Calculated properties

Bi3CuNb12O36 [P1] / r2SCAN meta-GGA / density: 5.90 g/cm³ / energy above competing phases: 40 meV/atom / cohesive energy: 6.20 eV/atom